First-principles data

With TASK, we obtain for KLi2As (Pmmn) a theoretical lowest direct bandgap of 2.793 eV. With PBEsol, we obtain for a nanosheet of monoclinic SiTe2 (No. 14) (2L) a valence band maximum below the vacuum level of 5.16 eV.